{"formula": "TaW₇", "sg": "C2/m", "xc": "EAM (force field)", "elastic-constant Debye temperature T_D [K]": 363.7}
{"formula": "ZnGa2Se4", "sg": "Fd-3m", "xc": "HSE06", "volume [A^3/atom]": 21.9}
{"formula": "InB3N4", "sg": "Amm2", "case": "-0.75% biaxial strain in the (010) plane", "xc": "HSE06", "remark": "doubtful: two programs disagree under PBEsol", "CBM effective mass [mₑ]": 0.84}
{"formula": "Ag₅PO₄Se", "sg": "P4/nmm", "xc": "MACE-MPA-0 (machine-learned potential)", "volume [A^3/atom]": 16.4}
{"formula": "IrSn", "sg": "R-3m", "xc": "RPA@r²SCAN", "energy per atom referenced to the Cmcm structure [meV atom⁻¹]": 304.6}
{"formula": "TaV₃Cu₂", "sg": "P1", "xc": "r2SCAN", "D_calc [g/cm³]": 9.378, "average nearest-neighbour interatomic distance [Å]": 2.524}
{"formula": "AgBiSiSe₄", "sg": "P1", "xc": "PET-OMAD-S (machine-learned potential)", "polycrystalline transverse sound velocity [km s⁻¹]": 1.262, "elastic-constant Debye temperature T_D [K]": 141.0}
{"formula": "PtPd2Ga", "sg": "Fmmm", "xc": "PBEsol", "ΔE_f [eV atom⁻¹]": -0.50}
{"formula": "PbCN₂", "sg": "P6₃/mmc", "case": "lattice fixed to that of SnCN₂", "xc": "HSEsol", "calculated bandgap energy [eV]": 0.98}
{"formula": "Ti4CoCu3", "sg": "I4mm", "xc": "SevenNet-l3i5 (machine-learned potential)", "elastic constant C44 [GPa]": 50.05, "isotropic Poisson ratio (VRH)": 0.368, "longitudinal sound velocity v_l (polycrystalline) [km s⁻¹]": 5.574, "polycrystalline transverse sound velocity [km s⁻¹]": 2.548, "elastic-constant Debye temperature T_D [K]": 353.8}
{"formula": "H₅NCl₂", "sg": "Imm2", "case": "shear strain of +5.4% between the [010] and [001] directions", "xc": "r²SCAN+rVV10", "CBM effective mass [mₑ]": 0.46}
{"formula": "Ta₄Ti₃W", "sg": "P4/mmm", "xc": "PET-OMAD-S (machine-learned potential)", "bulk modulus K [GPa]": 146}
{"formula": "MnNi₂In₃", "sg": "P4/mmm", "xc": "HSE06", "volume [A^3/atom]": 16.7}
{"formula": "WAs", "sg": "Pnma", "xc": "PBEsol", "volume [A^3/atom]": 16.0}
{"formula": "Zn3HfSe2Br6", "sg": "P21/c", "xc": "r2SCAN", "CBM effective mass [mₑ]": 0.74}
{"formula": "Ru₃Ni₇", "sg": "C2/m", "case": "lattice fixed to that of Fe₃Ni₇", "xc": "HSE06", "calculated bandgap energy [eV]": 0.00}
{"formula": "TiNiGe", "sg": "P-6m2", "case": "lattice fixed to that of TiIrGe", "xc": "r2SCAN", "elastic constant C12 [GPa]": 73.06, "elastic constant C13 [GPa]": 58.49, "elastic constant C33 [GPa]": 190.7, "elastic constant C44 [GPa]": 56.26, "isotropic Poisson ratio (VRH)": 0.262, "longitudinal sound velocity v_l (polycrystalline) [km s⁻¹]": 5.299}
{"formula": "NpRh₂Ge₂", "sg": "I4/mmm", "case": "uniaxially strained by +1.5% along [001]", "xc": "BEEF-vdW", "remark": "doubtful: the cell isn't fully relaxed", "calculated bandgap energy [eV]": 0.00}
{"formula": "LiAgHgSnS₃Te", "sg": "Cm", "xc": "HSE06", "calculated bandgap energy [eV]": 0.81}
{"formula": "C2H6Hg2O6S2", "sg": "C2/c", "case": "at 3 GPa", "xc": "r²SCAN+D4", "remark": "doubtful", "directionally averaged hole effective mass (harmonic mean) [mₑ]": 1.407}
{"formula": "UCoP2", "sg": "I4/mmm", "xc": "r2SCAN", "magnetic moment per atom [μB per atom]": 0.55}
{"formula": "CoNi2Ga", "sg": "P4/mmm", "xc": "v2-sregTM", "near-Fermi-level density of states (DOS, window half-width ≈ 0.2 eV) [states/eV per atom]": 0.682, "⟨v_F⟩ [10⁵ m/s]": 2.500, "degree of spin polarisation around E_F [%]": -67.73, "largest on-site spin moment [μB]": 1.570}
{"formula": "Sr5Se4Te", "sg": "I4/m", "xc": "PET-OMat-S (machine-learned potential)", "bulk modulus K [GPa]": 40}
{"formula": "NaHg2GaS4", "sg": "Ama2", "xc": "PET-OMat-S (machine-learned potential)", "G_Hill [GPa]": 12.14, "Young's modulus (Voigt–Reuss–Hill average) [GPa]": 33.32, "maximum phonon frequency at Γ (simulation cell) [cm^-1]": 361.5, "ΔE relative to the I-42m configuration [meV atom⁻¹]": 33.42, "isotropic Poisson ratio (VRH)": 0.372, "longitudinal sound velocity v_l (polycrystalline) [km s⁻¹]": 3.433}
{"formula": "NaBaOH", "sg": "P4/nmm", "xc": "r2SCAN", "remark": "doubtful", "directionally averaged hole effective mass (harmonic mean) [mₑ]": 1.508}
{"formula": "MgZnGa2Al2O8", "sg": "Imm2", "case": "-1% biaxial strain in the (001) plane", "xc": "PBE0", "strong-absorption onset (α = 10 μm⁻¹) [eV]": 6.952, "optical reflectivity at a wavelength of 589 nm [%]": 6.947, "refractive index at a wavelength of 589 nm": 1.716, "k at 589 nm": 0.000, "refractive index at a wavelength of 193 nm": 1.990, "k at 193 nm": 0.074}
{"formula": "LaZnPS", "sg": "R-3m", "xc": "PET-MAD-S 1.6 (machine-learned potential)", "remark": "without LO-TO splitting", "top zone-centre optical mode [cm^-1]": 284}
{"formula": "Ir4Sb4TeS3", "sg": "R3", "xc": "MS-B86bl", "volume [A^3/atom]": 19.4}
{"formula": "HgCd₃S₂Se₂", "sg": "R3m", "xc": "PET-OMat-S (machine-learned potential)", "G_Hill [GPa]": 16.08, "Young's modulus (Voigt–Reuss–Hill average) [GPa]": 43.37, "elastic constant C11 [GPa]": 73.78, "elastic constant C12 [GPa]": 36.00, "elastic constant C13 [GPa]": 32.52, "elastic constant C33 [GPa]": 78.97}
{"formula": "ZrZn₂", "sg": "Fd-3m", "case": "lattice fixed to that of ZrCo₂", "xc": "PBEsol", "near-Fermi-level density of states (DOS, window half-width ≈ 0.2 eV) [states/eV per atom]": 0.993}
{"formula": "BaAgSn6", "sg": "P4/mmm", "xc": "WC", "volume [A^3/atom]": 30.0}
{"formula": "La₂Au₆Si", "sg": "P-3m1", "xc": "optB88-vdW", "near-Fermi-level density of states (DOS, window half-width ≈ 0.2 eV) [states/eV per atom]": 0.508}